PtSi(110) contact on Si$_{0.5}$Ge$_{0.5}$(111) with Sn at the Ge or Si site of the interface, 1.25×10¹⁴/cm² by r2SCAN meta-GGA (remark: the Fermi level reaches a band edge; an idealized interface; this method failed its lab check) -> Schottky barrier height for electrons 0.67 eV, valence-band Schottky barrier -0.08 eV
GaAs$_{1-x}$Sb$_{x}$ (x = 0.875)/AlAs$_{1-x}$Sb$_{x}$ (x = 0.875) heterojunction grown on AlAs$_{0.125}$Sb$_{0.875}$(001) by HSE06 with spin–orbit coupling -> E$_{c}$(AlAs$_{0.125}$Sb$_{0.875}$) - E$_{c}$(GaAs$_{0.125}$Sb$_{0.875}$) 0.572 eV, E$_{v}$(GaAs$_{0.125}$Sb$_{0.875}$) - E$_{v}$(AlAs$_{0.125}$Sb$_{0.875}$) 0.491 eV, calculated bandgap of GaAs$_{0.125}$Sb$_{0.875}$ 0.455 eV, calculated bandgap of AlAs$_{0.125}$Sb$_{0.875}$ 1.518 eV
Re contact on GaAs(001) by r2SCAN with HSE06 band edges (remark: this method failed a lab check: a barrier's change between two contacts on one III–V crystal; this method failed a lab check: a barrier's change between two nitrides or other such compounds on Si or Ge) -> φ$_{Bn}$ 0.75 eV, φ$_{Bp}$ 0.47 eV [lab value: Re on GaAs: Schottky barrier for electrons = 0.87 eV (film, 1e+16 carriers per cm³, MOCVD-grown GaAs, metal deposited in UHV, I-V)]
Rh(001) on ZrO2(111) (baddeleyite structure) by r2SCAN+rVV10 -> interfacial separation 1.52 Å
Hf(0001) contact to single-layer phosphorene by r2SCAN+rVV10 (remark: the sheet didn't stay whole) -> unrelaxed work of separation W$_{sep}$ 4.885 J/m2, interfacial spacing 1.90 Å, WF of the contact 4.514 eV, vacuum level (VL) shift due to the added sheet -0.060 eV
TiTe contact on GaN(000-1) by r2SCAN with HSE06 band edges (remark: this method failed its lab check) -> φ$_{Bn}$ 1.16 eV, φ$_{Bp}$ 1.99 eV
TaS$_{2}$ contact to single-layer HfSe$_{2}$ by r2SCAN+rVV10 with HSE06 band edges (remark: this method failed a lab check: a barrier's change between two contacts, against spectra) -> φ$_{Bn}$ 1.111 eV, φ$_{Bp}$ 0.025 eV
P21/c MoO2(100) on Pbam PbZrO3(011) by r2SCAN+rVV10 (remark: this method failed a lab check: work of separation) -> W$_{sep}$ 1.19 J/m2
Ca$_{2}$Si(100) on a B(10-11) substrate by r2SCAN+rVV10 -> shortest interfacial contact distance 2.13 Å
HfTa/a-HfO$_{2}$ gate stack by r2SCAN with HSE06 band edges (remark: a learned potential made the glass; doubtful) -> φ$_{Bp}$ 4.274 eV
Tl(0001) on TiC(001) (rock salt structure) by r2SCAN+rVV10 -> W$_{sep}$ 1.09 J/m2, min(W$_{sep}$, 2γ_metal) 0.94 J/m2, Young–Dupré contact angle 0 degrees, interfacial separation 2.56 Å
crystalline MoNb/a-ZrO$_{2}$ gate stack, interfacial oxygen 4.5 nm⁻² by r2SCAN meta-GGA (remark: a learned potential made the glass) -> work function Φ of the detached electrode 5.058 eV, unrelaxed work of separation 3.097 J/m2
Hf$_{2}$Te(100) on a Ti$_{3}$Al(0001) substrate by r2SCAN+rVV10 -> W$_{sep}$ 2.68 J/m2, shortest interfacial contact distance 2.77 Å, contact potential difference Φ(Hf$_{2}$Te) − Φ(Ti$_{3}$Al) -0.29 eV
β-(Al$_{x}$Ga$_{1-x}$)$_{2}$O$_{3}$ (x = 0.25)/β-AlIn$_{x}$Ga$_{1-x}$O$_{3}$ (x = 0.25) heterojunction grown on β-Ga$_{2}$O$_{3}$(−201) by a dielectric-dependent hybrid with spin–orbit coupling -> E$_{c}$(β-AlIn$_{0.25}$Ga$_{0.75}$O$_{3}$) - E$_{c}$(β-Al$_{0.5}$Ga$_{1.5}$O$_{3}$) 0.313 eV, calculated bandgap of β-Al$_{0.5}$Ga$_{1.5}$O$_{3}$ 5.409 eV, calculated bandgap of β-AlIn$_{0.25}$Ga$_{0.75}$O$_{3}$ 5.746 eV
CdSnP$_{2}$(100)/CuBr(100) interface, lattice match 2 by r2SCAN+rVV10 with dielectric-dependent hybrid r2SCAN band edges (remark: not checked against measurements) -> E$_{v}$(CdSnP$_{2}$) - E$_{v}$(CuBr) 0.90 eV, E$_{c}$(CdSnP$_{2}$) - E$_{c}$(CuBr) -0.49 eV
niobium in copper at 500 K by r2SCAN meta-GGA -> segregation free energy at grain boundaries (ΔF$_{seg}$) -0.722 eV, most negative segregation energy -0.826 eV, solute relaxation volume 8.153 Å³
LaRu$_{2}$ contact on Si(111) by r2SCAN meta-GGA -> interfacial energy per unit area (γ$_{int}$) -1.56 J/m2
Tl contact on ZnO(000-1) by r2SCAN meta-GGA -> interfacial energy per unit area (γ$_{int}$) 0.92 J/m2
ScGa on α-Ga2O3(0001) by r2SCAN with HSE06 band edges (remark: this method failed its lab check) -> φ$_{Bn}$ -0.05 eV, φ$_{Bp}$ 4.68 eV
PrPt$_{2}$(110) on an YNiBi(110) substrate by r2SCAN+rVV10 -> shortest interfacial contact distance 2.36 Å, interfacial dipole energy 0.00 eV
Pmc21 AlInN2(010) [wurtzite (10-10)] on P21/m V2O5(001) by r2SCAN+rVV10 -> W$_{sep}$ 0.65 J/m2, shortest interfacial contact distance 2.27 Å, interfacial dipole energy -2.07 eV
crystalline Nb$_{3}$Ta/a-HfSiO$_{4}$ gate stack, interfacial oxygen 7 nm⁻² by r2SCAN meta-GGA (remark: a learned potential made the glass) -> work function Φ of the detached electrode 4.757 eV, unrelaxed work of separation 1.399 J/m2
SiSe$_{2}$(010)/Sr$_{3}$SiO$_{5}$(101) interface by r2SCAN+rVV10 with HSE06 band edges -> E$_{v}$(SiSe$_{2}$) - E$_{v}$(Sr$_{3}$SiO$_{5}$) 0.04 eV, E$_{c}$(SiSe$_{2}$) - E$_{c}$(Sr$_{3}$SiO$_{5}$) -2.92 eV
orthorhombic BaTiO$_{3}$(010)/Sc$_{2}$Se$_{3}$(001) interface by r2SCAN+rVV10 with HSE06 band edges -> E$_{v}$(BaTiO$_{3}$) - E$_{v}$(Sc$_{2}$Se$_{3}$) -2.24 eV, E$_{c}$(BaTiO$_{3}$) - E$_{c}$(Sc$_{2}$Se$_{3}$) 0.03 eV